Computed values

crystal  space group  case  theory  remark  result
Ag3(CO3)2  P-1  T = 300 K  r2SCAN+rVV10  -  median speed (heat carriers along the best direction) 1.7 km/s; median lifetime (heat carriers along the best direction) 3.3 ps
delafossite CuScO2  R-3m  -  r²SCAN  -  thermal expansion at 300 K (a) 6.2 ppm/K; thermal expansion at 300 K (b) 6.2 ppm/K; thermal expansion at 300 K (c) -0.8 ppm/K
Sr2CrO5  C2/m  positive charge carriers (holes)  r2SCAN with spin–orbit coupling  The undoped crystal's own electrons and holes change the coefficient by 10 μV/K or more up to 10¹⁹ per cm³ at 900 K, and the second set's often at heavier doping and lower temperature too. Those values hang on the gap, and on giving electrons and holes the same relaxation time. r2SCAN usually makes a gap too narrow. HSE06 gives these bands a gap of 2.13 eV  Seebeck coefficient at 600 K (doping 1e+18 per cm³) 748 μV/K; Seebeck coefficient at 600 K (doping 1e+19 per cm³) 550 μV/K; Seebeck coefficient at 600 K (doping 1e+20 per cm³) 352 μV/K; Seebeck coefficient at 600 K (doping 1e+21 per cm³) 148 μV/K
LaCr(PO4)2  P-3  -  r2SCAN+U  without LO-TO splitting  highest zone-center phonon 1107 cm⁻¹
Ca2GeS3  Immm  -  r²SCAN  has imaginary modes  electronic permittivity 8.01; refractive index 2.83; birefringence 0.700; reflectance below the gap 0.228; electronic polarisability 22.3 Å³ per formula unit; highest polar longitudinal frequency 334 cm-1
MgMn2Te4  Fd-3m  at 300 K  r2SCAN+rVV10  -  frequency below which heat is carried (50%) 31 cm-1; frequency below which heat is carried (90%) 73 cm-1
Nd4Si3S12  R3c  T = 600 K  r²SCAN  -  median free path (heat carriers) 2.4 nm; median speed (heat carriers) 1.7 km/s; median lifetime (heat carriers) 1.6 ps
YSnF7  P2_1/c  -  r²SCAN  without LO-TO splitting  highest zone-center phonon 652 cm⁻¹